Calculated properties

At the ωB97M-V/SMD//B3LYP-D4 level, the first intermediate in the aqueous cleavage of the In-Sb bond of InCl2(H2O)-SbH2 (a cluster model of InSb) by H3PO4 (3 further explicit waters, etchant at 1 mol/L, a path on which the metal first binds the new group; at this point: with the bond whole and a new group other than water on the metal) shows a Wiberg bond order (WBO) of the indium–antimony bond to the leaving group of 0.99, an IAO charge on the central In atom of 0.92 e and a charge of the departing Sb atom in the intrinsic atomic orbital basis of 0.17 e.
According to transition-state theory on RPBE//r²SCAN+rVV10, the etch step (*O)3Si(OH) + H2O(g) → (*O)2Si(OH)2 + *OH (H2O breaking the Si-O back bond) on a-SiO2 with 2.1 OSiMe3/nm² and 2.1 OH/nm² (initial d(Si-O) = 1.60, 1.61, 1.62, 1.65 Å at the reacting Si, 1.65 Å bond broken, cell area 1.45 nm²) (remark: r2SCAN+rVV10 missed its lab check on barriers; a higher saddle may lie on the way; one patch of a glass that a learned potential made; one site of one small amorphous model) has a log10 of the forward rate per vacant site (s⁻¹) from the gas at a reactant partial pressure of 1 Torr and 25 °C of -22.2, a log10 of the forward rate per vacant site (s⁻¹) from the gas at a reactant partial pressure of 1 Torr and 250 °C of -11.9 and a log10 of the forward rate per vacant site (s⁻¹) from the gas at a reactant partial pressure of 1 Torr and 600 °C of -6.3.
According to harmonic transition-state theory on rev-vdW-DF2, the reaction Si2* → 2 Si* on Co/Si-terminated CoSi(100) (remark: this method missed its lab check on barriers; the saddle has no imaginary mode on a rigid slab) has a log10 k_fwd (s⁻¹) at 200 °C of 9.6, a log10 k_fwd (s⁻¹) at 300 °C of 10.2, a log10 k_fwd (s⁻¹) at 400 °C of 10.5 and a log10 of the reverse rate constant in s⁻¹ at 300 °C, per site at unit coverages of 12.8.
According to DFT-r2SCAN, an In atom (neighbours O at 2.12, 2.15, 2.18, 2.20, 2.26 and 2.34 Å; nearest metal Ga at 3.05 Å; 4.8 Å from the defect) at an O vacancy (charge +1; the missing O was bonded to 1 In and 2 Ga; nearest metals Ga at 1.7 Å, Ga at 1.8 Å, In at 2.5 Å, In at 3.5 Å and In at 3.8 Å) in amorphous In-Ga-O with In:Ga = 1:1 (remark: not checked against measurements; a learned potential made the glass; this method's Ga and In couplings were 30 to 70% too small in two measured radicals; the isotropic part lacks core polarization; this form is never the stable one in HSE06) has an isotropic hyperfine interaction with the indium-115 nucleus of 68.8 MHz, a smallest-magnitude principal value of the ¹¹⁵In hyperfine tensor of 66.8 MHz, a ¹¹⁵In hyperfine coupling tensor principal component (intermediate in magnitude) of 67.4 MHz and a principal ¹¹⁵In hyperfine coupling constant of greatest magnitude of 72.2 MHz.
According to DFT-r2SCAN, an unsupported 2.16-nm-thick nanosheet with (0001) faces, made of TaN (P-6m2) (15 atomic layers thick, Ta-terminated top and bottom, current in the [1-100] direction at 300 K) (remark: not checked against measurements; magnetic here, unlike the bulk, perhaps spuriously; functionals differ widely on its moments; another spin state competes) has a G_ball/W of 6.72 G₀/nm, a ballistic electrical conductance divided by cross-section area of 0.240 ×10¹⁵ S/m², a ratio of ballistic conductance per cross-sectional area to that of the bulk of 6.72, a CRTA conductivity divided by the bulk value at identical τ of 6.84 and a ratio of majority-spin to total ballistic conductance of 20 %.
At the rev-vdW-DF2 level, Ir(PF3)2* decomposition to Ir(PF3)* + PF3* on an Si-terminated IrSi(011) slab with axes labelled so that b < a < c (remark: this method missed its lab check) shows an activation energy from the adsorbed reactant of 1.24 eV.
At the DFT-HSE06 level, the hydrogen-hydrogen pair (H_i–H_i) in 4H-SiC (most stable geometry for each charge state) (remark: the pair may not be bound; not checked against measurements) shows a lowest eigenvalue of the elastic dipole tensor in charge state +2, with the Fermi level at the VBM (positive for lattice expansion) of 2.7 eV, an intermediate principal value of the elastic dipole tensor (positive = expansive) for charge state +2, Fermi level at the VBM of 12.0 eV and an elastic dipole tensor, max. principal value (q = +2, EF at VBM, > 0 for expansion) of 12.6 eV.
At the PW6B95-D3(BJ)//ωB97X-D3(BJ) level, the precursor complex in the gas-phase formation of Si(CH3)3(OSi(OH)(OSiH3)2) and CH3OH from Si(CH3)3(OCH3) and Si(OH)2(OSiH3)2 (singlet; second reactant: a molecular model of a geminal silanol; surface modeled: silica) (remark: not checked against measurements) shows a ΔH(298 K) relative to separated reactants of -43.5 kJ mol⁻¹.
According to DFT (LDA), a (111) SrO/BaO superlattice in the rock-salt structure (repeat unit of 2 + 1 cation layers, cell fully relaxed in P-3m1, pseudocubic a, b, c from shortest to longest) (remark: the same calculation in r2SCAN+rVV10 missed its lab check) has a frequency of the soft mode polarized along a of 176 1/cm, a frequency of the b-polarised soft phonon of 176 1/cm, a soft-mode frequency ωs in the c direction of 176 1/cm, a soft-mode fraction of the ionic dielectric constant along a of 0.58, a soft-mode dielectric strength normalised to the sum over all polar phonons (E ∥ b) of 0.58 and a soft-mode fraction of the ionic dielectric constant along c of 0.58.
At the DFT-r2SCAN level, the vacancy-boron pair (V_Si–B_Ge) in zincblende Si0.5Ge0.5 (F-43m) (chemically ordered alloy, most stable configuration at every charge state) (remark: not checked against measurements) shows an ε(+/0) − Ev of 0.01 eV, a shift per unit pressure of the (+1/0) defect level measured from the valence band edge, ET − EV of -20 meV/GPa and a ∂(E_CBM − ε(+1/0))/∂P of 2 meV/GPa.
According to a collision-limit estimate on PBE0-D3(BJ), the gas-phase reaction AuMe3(C2H4) → AuMe3 + C2H4 (remark: not checked against measurements) has a log10(k∞,max/s⁻¹) at 200 °C of 10.4, a log10(k∞,max/s⁻¹) at 300 °C of 11.9 and a log10(k∞,max/s⁻¹) at 400 °C of 12.9.
According to r²SCAN on HSE06 geometries, interstitial C in C (Fd-3m) (charge -1, spin 1/2, about C2v symmetry, nucleus: C with 4 C at 1.41 to 1.58 Å, 1.41 Å from the atom with the most spin, mean of 2 alike) (remark: in a test radical the isotropic part was over 25% off the all-electron value) has an isotropic ¹³C hyperfine coupling constant of -26.1 MHz and a ¹³C anisotropic hyperfine parameter b (A∥ = a + 2b) of -1.19 MHz.
At the HSE06 on r²SCAN geometries level, an In atom (bonded to 5 O; 3.56 Å from the defect) at an O vacancy holding one H (charge +1; as H on metal; the missing O was bonded to 4 In; nearest metals In at 2.1 Å, In at 2.2 Å, In at 2.6 Å, In at 3.0 Å and In at 3.5 Å) in amorphous In-Zn oxide (In:Zn = 2:1) (remark: such values missed their lab check, which had only other elements; a learned potential made the glass) shows a ¹¹⁵In NMR quadrupolar coupling parameter C_Q of 352 MHz.
According to r²SCAN on HSE06 geometries, the hydrogen-nitrogen pair (H_i–N_O) in monoclinic HfO2 (P2_1/c) (charge +1, spin 1/2, on the O site with 3 Hf at a mean 2.08 Å, about C1 symmetry, nucleus: N with 1 H at 1.03 Å and 3 Hf at 2.17 to 2.50 Å, part of the defect and with the most spin) (remark: this charge is never the stable one) has a net unpaired spin inside the atomic Voronoi polyhedron of 0.688 electrons.
At the B3LYP-D4/C-PCM with 12 explicit outer waters level, [RuOF4(OH)]- in aqueous media (octahedral, S = 0) (remark: a closed shell was kept, though an open one is lower) shows a Ru–F bond length (avg.) of 1.954 angstrom, an average Ru=O bond length of 1.631 angstrom, an average Ru–O distance to the hydroxo ligands of 1.845 angstrom, a number of solute–H···OH₂ hydrogen bonds to the outer waters of 1 and a number of H-bonds accepted from outer-shell waters of 3.
At the DFT-r2SCAN level, an interstitial Ru in fluorinated silica glass (SiOF) containing 7% F (charge state 0, averaged over cells) (remark: not checked against measurements; the glass is a bond-switching model) shows an Em (10 Å, from lowest-energy site) of 1.14 eV.